a vacancy of Ti in amorphous TiB2 (mean over sites) was studied in PBEsol on r2SCAN geometries (remark: not checked against measurements; a learned potential made the glass; sites were chosen for an easy hop of the host's atom), where its barrier for a neighbouring Ti atom to hop in equals 1.74 eV.